{"compound": "CsCuCdSe2", "space_group": "Cmme", "system": "I substituting for Se, 1 in 12", "method": "r²SCAN", "remark": "doubtful: the moment doesn't fit the electron count, so bands are partly filled on this k-mesh", "net spin moment of the cell [μB]": 0.835, "largest spin moment on one atom [μB]": 0.103}
{"compound": "Zn3CdSe2Te2", "space_group": "Amm2", "system": "Sb-for-Te substitution (next to 2 Cd and 2 Zn), 1 out of 8", "method": "r²SCAN", "net spin moment of the cell [μB]": 1, "largest spin moment on one atom [μB]": 0.245}
{"compound": "AlGa2ScN4", "space_group": "Amm2", "system": "neutral vacant Al site, 32-atom simulation cell", "method": "TASK", "net spin moment of the cell [μB]": 3.006, "largest spin moment on one atom [μB]": 0.580}
{"compound": "V2Ni2O7", "space_group": "C2/m", "system": "S-for-O substitution (2-fold site), 1 out of 21", "method": "LDA", "net spin moment of the cell [μB]": 12, "largest spin moment on one atom [μB]": 1.507}
{"compound": "Li2SiO3", "space_group": "Cmc21", "system": "neutral Li on the Si site, 36-atom simulation cell", "method": "MS2", "net spin moment of the cell [μB]": 3, "largest spin moment on one atom [μB]": 0.755}
{"compound": "Ir2HgO6", "space_group": "P-31m", "system": "neutral O vacancy, 27-atom cell", "method": "r²SCAN", "remark": "doubtful: two programs disagree under PBEsol", "net spin moment of the cell [μB]": 4.129}
{"compound": "MnLiSb", "space_group": "P4/nmm", "system": "Sn-for-Sb substitution, 1 out of 8", "method": "LDA", "remark": "doubtful", "net spin moment of the cell [μB]": 0.000, "largest spin moment on one atom [μB]": 3.896}
{"compound": "CaInCl3", "space_group": "Cmcm", "system": "neutral H interstitial, 30-atom cell", "method": "rVV10", "net spin moment of the cell [μB]": 1, "largest spin moment on one atom [μB]": 0.221}
{"compound": "Tl3OAt", "space_group": "P63/mmc", "system": "neutral interstitial H atom, 30-atom simulation cell", "method": "GGA-PBEsol", "net spin moment of the cell [μB]": 1, "largest spin moment on one atom [μB]": 0.405}
{"compound": "Ba2AuInO4", "space_group": "P4/mmm", "system": "neutral Au vacancy, 32-atom cell", "method": "vdW-DF-cx", "remark": "doubtful: the moment doesn't fit the electron count, so bands are partly filled on this k-mesh", "net spin moment of the cell [μB]": 0.788, "largest spin moment on one atom [μB]": 0.162}
{"compound": "MoO3-II", "space_group": "P21/m", "system": "Cd-for-Mo substitution, 1 out of 8", "method": "optB86b-vdW", "net spin moment of the cell [μB]": 4, "largest spin moment on one atom [μB]": 1.265}
{"compound": "InGdMg", "space_group": "P-62m", "system": "neutral vacant In site (next to 3 Gd and 6 Mg), 27-atom simulation cell", "method": "GGA-PBEsol", "net spin moment of the cell [μB]": 64.6, "largest spin moment on one atom [μB]": 7.089}